According to DD-r²SCAN + one-dimensional multiphonon theory with HSE06 coupling, interstitial B in diamond cubic Si [Fd-3m] (net spin 0 μB at charge +1 and 1 μB at charge 0) (remark: one charge is never the lowest (negative U); the carrier changes its orbital on the way; from an extrapolated curve; other routes probably dominate; such values missed their lab check badly, and real capture can be far faster) has a direct nonradiative multiphonon electron capture cross section at T = 300 K, initial charge state +1 of 4e-15 cm².